Computed values

compound	space group	system	functional	remark	surface energy γ [J m-2]
Cd3BeTe4	P-43m	(110) surface	r²SCAN+rVV10	-	0.39
Ba9Pd6O2	R3	(11-23) surface	r2SCAN meta-GGA	-	0.51
yttrium tritelluride(010)	Cmcm	-	vdW-DF-cx	-	0.21
BeGaAsTe(012)	I2$_1$2$_1$2$_1$	-	r2SCAN meta-GGA	-	0.60
LiSbTe$_2$(01$\bar{1}$3)	P$\bar{3}$m1	-	r²SCAN+rVV10	-	0.40
cation-ordered orthorhombic zinc titanium nitride(210)	-	-	r2SCAN meta-GGA	-	1.81
AcPt$_2$As$_2$(302)	Pnma	-	r2SCAN meta-GGA	perhaps lowered by a distortion	0.89
K2BaLa2Ti4O13	I4/mmm	(001) surface	r2SCAN meta-GGA	-	0.22
Th$_2$O$_2$S(105)	I4/mmm	-	r2SCAN meta-GGA	-	0.54
CaPbTe$_2$(10$\bar{1}$7)	R$\bar{3}$m	-	r²SCAN+rVV10	-	0.46
Na$_3$Co$_7$O$_{14}$(001)	Cm	-	r²SCAN+U+rVV10	-	0.69
Tl$_2$ThTe$_3$(10$\bar{2}$)	P2$_1$/m	-	r²SCAN+rVV10	-	0.26
Ni$_3$SnN(310)	Pm$\bar{3}$m	nonmagnetic calculation	r2SCAN meta-GGA	-	0.78
MoSi$_7$Se$_8$S$_7$F(100)	P1	-	r²SCAN+rVV10	-	0.11
Fe$_3$Te$_4$(10$\bar{1}$1)	R$\bar{3}$	-	r2SCAN meta-GGA	-	0.07
palladium(II) selenide(312)	P4$_2$/m	-	r2SCAN meta-GGA	-	0.83
TaWSe$_4$(0001)	P3m1	-	r²SCAN+D4	-	0.16
MgMo$_6$O$_{12}$(4$\bar{3}$$\bar{1}$1)	R$\bar{3}$	-	r2SCAN meta-GGA	-	1.34
Mn$_2$CoAs$_3$(01$\bar{1}$2)	P$\bar{3}$m1	-	r2SCAN meta-GGA	-	0.98
ZrNi$_4$As$_2$(201)	P4$_2$/mnm	nonmagnetic calculation	DFT-LDA	-	1.93
Ca$_2$Cu$_6$P$_5$(107)	I4/mmm	-	r2SCAN meta-GGA	-	0.63
LiMg$_2$Hf$_2$TaN$_6$(201)	Fddd	-	r2SCAN meta-GGA	-	1.59
Cu$_2$Cd$_3$Ge$_4$S$_{12}$(116)	I$\bar{4}$	-	r2SCAN meta-GGA	may be polar	0.49
Ir15TbLa16O48(1-12) surface	P1	-	r2SCAN meta-GGA	may be polar	1.46
NaAlC(001)	P4/nmm	-	r2SCAN meta-GGA	-	0.40
CsLuAu$_2$Sb$_2$(0001)	P6$_3$/mmc	-	r2SCAN meta-GGA	-	0.34
Mg$_3$Sn$_3$O$_6$N$_2$(02$\bar{2}$1)	R$\bar{3}$m	-	r2SCAN meta-GGA	-	1.56
C49 titanium disilicide(131)	Cmcm	-	DFT (PBEsol)	-	1.78
Ga$_5$As$_4$(001)	I$\bar{4}$m2	-	r²SCAN+rVV10	-	0.93
magnesium tantalate(111)	Pbcn	-	r2SCAN meta-GGA	-	0.83
Mo$_3$(OH)I$_5$(10$\bar{1}$)	C2/c	-	r2SCAN meta-GGA	-	0.43
Ti$_3$B$_4$O$_6$N$_4$(2$\bar{1}$$\bar{1}$3)	P312	-	r2SCAN meta-GGA	-	1.41